Calculated properties

Nb5Sr4O15 (C2/m)
functional: r2SCAN meta-GGA
E_form: -3.12 eV/atom

Ca2SiO4 (R-3)
functional: r2SCAN meta-GGA
E_form: -3.25 eV/atom
experiment: Ca2SiO4 (β (larnite), P21/c): formation enthalpy -2255 kJ/mol (298.15 K)

Ru4PrBaSi2As2 (P4/mmm)
functional: r2SCAN meta-GGA
E_form: -0.88 eV/atom

Sn4Ni9Te8 (P63/mmc)
functional: DFT-LDA
E_form: -0.32 eV/atom

Mo7Ta10S2 (I4/mmm)
functional: r2SCAN+rVV10
E_form: -0.35 eV/atom

AuY3O6 (Cmmm)
functional: DFT (PBEsol)
E_form: -2.81 eV/atom

TaCsO3 (Fd-3m)
functional: r2SCAN+rVV10
E_form: -2.85 eV/atom

MnF2 (Pbcn)
functional: r2SCANh
E_form: -3.03 eV/atom
experiment: MnF2 (P42/mnm): formation enthalpy -803 kJ/mol (298 K)

Al2Sr3N4 (Pnna)
functional: r2SCAN meta-GGA
E_form: -1.22 eV/atom

Th2CePbO8 (P4/mmm)
functional: r2SCAN meta-GGA
E_form: -3.15 eV/atom

VO (Pmmn)
functional: HSE06 hybrid DFT
E_form: -2.48 eV/atom
experiment: VO (face-centred cubic, Fm-3m): formation enthalpy -431.8 kJ/mol (298 K)

RhScGe (Ima2)
functional: r2SCAN meta-GGA
E_form: -1.06 eV/atom